First-principles data

With r2SCAN meta-GGA, we obtain for LaZnGe in P6/mmm an energy of formation of -0.56 eV/atom.
With WC, we obtain for Ge₃SSe₂ in C2/c, no. 15 (remark: doubtful: it includes the strain energy of another functional's geometry) an energy of formation of -0.30 eV/atom.
With HSE06 hybrid DFT, we obtain for Ti₄AlAg₃ in I4/mmm, no. 139 an energy of formation of 0.05 eV/atom.
Calculations on SiSe2F5 in C2/m with DFT-LDA (remark: doubtful: it includes the strain energy of another functional's geometry) yield an energy of formation of -2.31 eV/atom.